DFT results

Compound & System & Method & Remark & Bond length averaged over the stretching bonds [Å] & Cartesian IFC between the bonded atoms in the bond direction [eV/Å²] & Contribution of the assigned motion to the band [%] & H···N hydrogen-bond length [Å] \\
\hline
amorphous SiO2 with 4.1 OH per nm² & band of the O-H stretch of hydrogen-bonded OH bonded to Si (mixed with the C-H stretch of CH3 bonded to N; the 3rd highest in wavenumber of 3 such; one mode per cell) at the reacting site before the step O-H* + O-SiMe2(NMe2)* → (O)2SiMe2* + HNMe2 (earlier: SiMe2(NMe2)2 binds at O-H and loses NMe2 as HNMe2), 1.5 nm² cell & r²SCAN+rVV10 & one small patch, and a learned potential made the glass & 1.000 & 32.5 & 74 & 1.74 \\